DFT results

1. La on the Hf sublattice at the ($\bar{1}$11) twin boundary of monoclinic HfO$_{2}$, solute on the Hf sublattice 1.0 Å from the boundary plane, charge state -1, coverage one atom per 1.32 nm²: DFT-r2SCAN (remark: not checked against measurements; no finite-size charge correction; the two grains differ in potential) E$_{seg}$ vs. substitutional solute in bulk HfO$_{2}$ (E$_{seg}$ < 0: segregation favored) -1.26 eV